DFT results

ωB97M-V//ωB97X-D3(BJ) predicts that the gas-phase dissociation TeH(SiMe3)⁻ → TeH + SiMe3⁻ (remark: not checked against measurements; the ion is at best metastable) has a ΔE_diss(0 K) of 1.74 eV.
HSE06 on r²SCAN geometries predicts that an In atom (with a share of the trapped electrons; neighbours O at 2.17, 2.21 and 2.30 Å; nearest metal In at 2.94 Å; 1.35 Å from the defect) at an O vacancy (charge 0; the missing O was bonded to 2 In and 1 Zn; nearest metals In at 1.4 Å, In at 2.1 Å, Zn at 2.2 Å, In at 3.2 Å and Zn at 3.3 Å) in non-crystalline In–Ga–Zn oxide with [In]:[Ga]:[Zn] = 5:1:3 (remark: such values missed their lab check, which had only other elements; a learned potential made the glass) has a C_Q(¹¹⁵In) of 204 MHz and an electric-field-gradient (EFG) asymmetry η of 0.62.
r²SCAN+rVV10 predicts that one CH4 molecule in a-C:H with a hydrogen content of 36 at.% (simulation cell C96H54) (remark: not checked against measurements; the glass is a bond-switching model) has a solution energy at the most stable site (relative to the free gas, negative if bound, median of 5 cells) of -0.31 eV and a solution energy E_sol including ZPE at the lowest-energy site (vs. the free gas, negative = bound, median of 5 cells) of -0.26 eV.
r²SCAN predicts that a freestanding 1.7-nm-thick (001)-oriented thin film of orthorhombic TiSi2 in Fddd, orthorhombic (axes a, b, c in increasing length, film of 8 atomic layers with an ordered F adsorbate layer of 5.1 atoms per nm² on top, conduction along [1-10] at 300 K) (remark: not checked against measurements) has a ballistic Landauer conductance per unit width at μ − EF = -0.2 eV of 10.7 G₀/nm, a ballistic Landauer conductance per unit width at μ − EF = -0.1 eV of 9.73 G₀/nm, a ballistic Landauer conductance per unit width at μ − EF = +0.1 eV of 9.34 G₀/nm and a ballistic Landauer conductance per unit width at μ − EF = +0.2 eV of 9.76 G₀/nm.
HSE06 gives the complex formed by interstitial C and an interstitial F atom (C_i–F_i) in 4H-SiC (4H polytype, charge -2, spin 1/2, about Cs symmetry, nucleus: Si with 5 C at 1.90 to 1.93 Å, 1.93 Å from the atom with the most spin) (remark: the isotropic part lacks core polarization) an eigenvalue of A(²⁹Si) closest to zero of 46.7 MHz, an intermediate-magnitude principal value of the ²⁹Si hyperfine tensor of 55.1 MHz and a silicon-29 hyperfine interaction along the principal axis of strongest coupling of 58.7 MHz.
HSE06-D3(BJ)//r²SCAN+rVV10 predicts that the reaction OMe* + SiMe3(NMe2) → NMe2* + SiMe3(OMe) (SiMe3(NMe2) = (dimethylamino)trimethylsilane) on SiO2(101) (α-cristobalite, OCH3 coverage 4.9 nm⁻²) (1.63 nm² supercell) (remark: r2SCAN+rVV10 missed its lab check on barriers) has an ETS relative to the separated reactants of 1.42 eV.
ωB97M-V//ωB97X-D3(BJ) gives the gas-phase dissociation AlBr3(NCMe)⁻ → AlBr2(NCMe) + Br⁻ (NCMe: acetonitrile) (remark: not checked against measurements) a ΔE_diss(0 K) of 2.65 eV.
rev-vdW-DF2 predicts that H atom adsorbed on the clean W(110) surface (coverage of 0.88 nm⁻²) has a shortest adsorbate–surface H–W distance of 1.92 Å.
scalar-relativistic LDA predicts that the isolated neutral Mg–Si diatomic system (lowest state found, referenced to the free atoms) (remark: not checked against measurements) has an E_int at R = 2.4 Å of -1.465 eV.
r²SCAN+rVV10 predicts that anatase TiO2 co-doped with 1 Sc substituting for Ti and 1 interstitial Li per 8 formula units (most stable arrangement identified, P1 cell fully relaxed at 0 GPa) (remark: not checked against measurements; functionals give different space groups) has a normalised weight w_O at the valence band edge of 0.97 and a Ti contribution to the conduction band minimum of 0.98.
PBEsol ΔSCF on r²SCAN+rVV10 geometries gives a surface O atom (bonded to 2 Al; 4.9 Å below the adsorbate-free surface's top heavy atom) beside reacted CF2 (turned into CH2F2O (with H2O from the slab, with no bond to the surface)) on amorphous Al2O3 with 7.2 OH per nm² (coverage 0.90 per nm²) (remark: its lab check passed, but had no case like this; one small patch, and a learned potential made the glass; the surface is metastable, as it has a lower form; other products may be lower) an O 1s core ionization energy (relative to the vacuum level of the surface with no adsorbate, calibrated using one experimental peak) of 534.65 eV and an O 1s binding energy shift relative to the substrate peak of -1.39 eV.
r²SCAN + Landauer transport gives Ti at the Σ3(111)[1-10] symmetric tilt CTB of fcc Cu (taking the place of copper atoms, 1.51 solute atoms per square nanometre) (remark: this method missed its lab check on pure metals' clean boundaries; the solute hardly binds there; the solute's site lies off the boundary plane; may not be converged) an increase in resistance-area product over the clean boundary of 0.251 fΩ m², an area-normalized resistance of 0.276 fΩ m², an electron reflection coefficient R (mean) of 23.6 % and a ballistic Landauer conductance per unit area of 0.8532 ×10¹⁵ S/m².
transition-state theory on r²SCAN+rVV10 gives the reaction C3H9OSi* + H2O → C3H10OSi + OH* at a full inhibitor layer of (dimethylamino)trimethylsilane (bound by SiMe3(NMe2) + H* → SiC3H9* + C2H7N; 3.4 per nm²) on amorphous TiO2 surface with an OH density of 4.1 nm⁻² (at a gas pressure of 10 Pa, in a 1.46 nm² simulation cell) (remark: this method missed its lab check on layers' densities and losses; one patch of a glass that a learned potential made) an Arrhenius Ea of the reaction from the adsorbed state at 250 °C of 0.61 eV, a log10 A (s⁻¹), reaction from the adsorbed state, 250 °C of 11.4, a log10 of the surface reaction rate constant relative to the adsorbed state, k in s⁻¹, T = 250 °C of 5.5, a decadic logarithm of the reverse reaction rate constant, k in s⁻¹, at 250 °C of 12.6 and a log10 of the reaction probability at 250 °C of -6.2.
HSE06 on r²SCAN geometries gives an O atom (bonded to 1 In and 3 Zn at 1.88 to 2.17 Å) in amorphous InGaZnO4 of low density (5.24 g/cm³) (defect-free, quenched sample 1) (remark: such values missed their lab check; a learned potential made the glass) a ¹⁷O QCC (C_Q) of 1.46 MHz.
HSE06 predicts that Se adatom on a freestanding InSe monolayer (remark: the same atoms are lower as another defect; such sites, shapes and spins missed their lab check) has a total spin magnetization for charge state +2 of 0.0 Bohr magnetons, a total spin magnetization for charge state +1 of 1 Bohr magnetons, a total spin magnetization for charge state 0 of 0.0 Bohr magnetons and a total spin magnetization for charge state -1 of 1 Bohr magnetons.
PBEsol ΔSCF on HSE06 geometries gives a Si atom (bonded to 4 N at 1.68 to 1.82 Å; 0.0 Å from the defect's centre; 6.4 Å into the amorphous Si3N4 from the interface) at a Si dangling bond (backed by three N) (charge +1; 6.4 Å into the amorphous Si3N4 from the interface) in a stack of SiO2/Si3N4 interface (remark: atoms' shifts narrowly missed their lab check; one small model of the interface; the frozen core made Si's shifts 12% too large in test molecules) a Si 2p binding energy shift with respect to the same atom without the defect of 1.33 eV, an initial-state contribution to the Si 2p core-level shift relative to the same atom without the defect of 1.36 eV and a final-state relaxation contribution to the Si 2p BE shift vs. the same atom with no defect of -0.03 eV.